DFT results

We ran r²SCAN+rVV10 on Ni2 Rb1 Sb2 Zn4 (I4/mmm) and found that its density is 6.40 g/cm³, its energy above competing phases is 110 meV/atom, its cohesive energy is 2.76 eV/atom and its states at Fermi level is 0.38 per eV per atom.
When C1 Hg4 Sc3 (Immm) is calculated with DFT (r2SCAN), the largest atomic moment is 0.17 μB, the magnetisation is 0.07 T, the size of the spin polarisation at Fermi level is 14 % and the lead of parallel spins over the best other order is 26 meV per magnetic atom.